First-principles data

We ran r2SCAN on LaTi(BO3)2 (P-1) and found that its formation energy is -3.1 eV/atom.